First-principles data

Crystal; Space group; Functional; VRH shear modulus G [GPa]; Hill-averaged Young's modulus [GPa]; Elastic constant C11 [GPa]; Elastic constant C12 [GPa]; Elastic constant C13 [GPa]; Elastic constant C33 [GPa]
Nb2Rh2InSb; I-42d; PET-OMAD-S (machine-learned potential); 65.85; 172.9; 242.2; 112.5; 108.9; 241.1